Al at Ti's lattice site in an m-HfO2(010) stack between TiN(001) electrodes (in the interfacial atomic layer of the electrode at interface 1, 5 N and 1 O nearest neighbours, areal density 9.4×10¹³ cm⁻²) was studied in LAK (remark: one site in one model; only its sign was checked against measurements), where its electron barrier shift (positive for an increase in effective work function) equals -0.01 eV.
interstitial H in an amorphous HfO2 stack with W(110) electrodes on both sides and 6.2 extra O per nm² (located in the electrode at a distance of 3.8 Å from interface #1, areal concentration 8.8×10¹³ cm⁻²) was studied in DFT-r2SCAN (remark: one site in one model; only its sign was checked against measurements), where its electron barrier shift (positive for an increase in effective work function) equals 0.00 eV.
Within DFT-PBEsol, Si on Al's site in a stack of amorphous Al2O3 between Mo(110) electrodes (3.1 Å from the electrode's outer plane at interface 1, in the amorphous Al2O3, at a site bonded to 4 O, 8.9×10¹³ per cm²) (remark: one site in one model; only its sign was checked against measurements) is found to have an electron barrier shift (positive for an increase in effective work function) of -0.29 eV.
F on O's site in a stack of orthorhombic Hf0.5Zr0.5O2 between TiN(111) electrodes with 5.6 more O per nm² (1.3 Å from the electrode's outer plane at interface 2, at a site bonded to 3 Ti + 1 Zr, 6.3×10¹³ per cm²) was studied in DFT-PBEsol (remark: one site in one model; the oxide holds a little charge at the Fermi level; only its sign was checked against measurements), where its electron barrier shift (positive for an increase in effective work function) equals -0.05 eV.
interstitial O in a stack of amorphous Al2O3 between W(110) electrodes with 6.2 more O per nm² (1.3 Å from the electrode's outer plane at interface 2, 8.8×10¹³ per cm²) was studied in LAK (remark: one site in one model; only its sign was checked against measurements), where its electron barrier shift (positive for an increase in effective work function) equals 0.07 eV.
V_O in an amorphous-HfO2 stack between TaN(001) electrodes (3.7 angstrom from the electrode's outer atomic plane at interface no. 2, inside non-crystalline HfO2, bonding partners 3 Hf, 8.0×10¹³ per square centimetre) was studied in DFT-r2SCAN (remark: one site in one model; only its sign was checked against measurements), where its electron barrier shift (positive for an increase in effective work function) equals -0.02 eV.
aluminum substituted for hafnium in a stack of orthorhombic Hf0.5Zr0.5O2 sandwiched between tungsten (001) electrodes (6-fold O-coordinated site in o-Hf0.5Zr0.5O2, 3.1 Å from the outer electrode plane at interface 1, 7.5×10¹³ cm⁻²) was studied in LAK (remark: one site in one model; another form of the defect shifts it differently; only its sign was checked against measurements), where its electron barrier shift (positive for an increase in effective work function) equals -0.04 eV.
interstitial-type N defect in an electrode/dielectric/electrode stack of Ru(0001) and amorphous HfO2 (distance to the outermost electrode plane 1.0 Å, interface 1, sheet density 10.5×10¹³ cm⁻²) was studied in LAK (remark: one site in one model; only its sign was checked against measurements), where its electron barrier shift (positive for an increase in effective work function) equals 0.04 eV.
La on Ta's site in a stack of amorphous Al2O3 between TaN(001) electrodes with 4.8 more O per nm² (0.8 Å from the electrode's outer plane at interface 1, at a site bonded to 5 N + 1 O, 8.0×10¹³ per cm²) was studied in DFT-HSE06 (remark: one site in one model; includes a wider rearrangement of the stack; only its sign was checked against measurements), where its electron barrier shift (positive for an increase in effective work function) equals -0.14 eV.
a C vacancy in a stack of monoclinic HfO2(001) between Ti3AlC(001) electrodes (depth in electrode 2.0 Å (from interface 1), coordination 6 Ti, sheet density 7.5×10¹³ cm⁻²) was studied in LAK (remark: one site in one model; only its sign was checked against measurements), where its electron barrier shift (positive for an increase in effective work function) equals 0.02 eV.
substitutional nitrogen at the oxygen site in a monoclinic HfO2(010) capacitor with two Mo(110) electrodes and 5.6 extra oxygen atoms per nm² (3-fold Hf-coordinated site in m-HfO2, 4.5 Å from the electrode's outermost plane at interface 1, 9.4×10¹³ cm⁻²) was studied in DFT-r2SCAN (remark: one site in one model; only its sign was checked against measurements), where its electron barrier shift (positive for an increase in effective work function) equals 0.35 eV.
O on N's site in a stack of amorphous Al2O3 between TiN(001) electrodes (4.2 Å inside the electrode from interface 1, at a site bonded to 6 Ti, 8.6×10¹³ per cm²) was studied in LAK (remark: one site in one model; only its sign was checked against measurements), where its electron barrier shift (positive for an increase in effective work function) equals 0.03 eV.
O_i in a stack of amorphous SiO2 between Mo(110) electrodes at 1.8 excess O per square nanometre (located in the electrode at a distance of 3.3 Å from interface #1, areal concentration 8.9×10¹³ cm⁻²) was studied in DFT-r2SCAN (remark: one site in one model; includes a wider rearrangement of the stack; only its sign was checked against measurements), where its electron barrier shift (positive for an increase in effective work function) equals -0.06 eV.
O interstitial in a TiN(001)/amorphous SiO2/TiN(001) stack with 1.7 additional O per nm² (distance to the outermost electrode plane 2.0 Å, interface 1, sheet density 8.6×10¹³ cm⁻²) was studied in DFT-PBEsol (remark: one site in one model; only its sign was checked against measurements), where its electron barrier shift (positive for an increase in effective work function) equals 0.34 eV.
H on O's site in a stack of monoclinic ZrO2(010) between TiN(001) electrodes with 5.5 more O per nm² (2.0 Å from the electrode's outer plane at interface 1, at a site bonded to 1 Ti + 2 Zr, 9.2×10¹³ per cm²) was studied in DFT-HSE06 (remark: one site in one model; the defect moves or rebonds away from this site; includes another atom's leaving its site; includes a wider rearrangement of the stack; only its sign was checked against measurements), where its electron barrier shift (positive for an increase in effective work function) equals -0.05 eV.